First-principles data

[B2GP-PLYP-D3(BJ)//ωB97X-D3(BJ)] dissociation of gaseous Ta(NH₂)₅ into Ta(NH₂)₄ and NH₂ (remark: not checked against measurements): 0 K bond dissociation energy = 3.65 eV
[r²SCAN] monolayer GeS (SnS type), at -2% strain along the zigzag axis with the other axis held, in a form with no polar shift, on the polar form's lattice (remark: not checked against measurements): energy relative to the polar phase = 1038.42 meV per 4-atom cell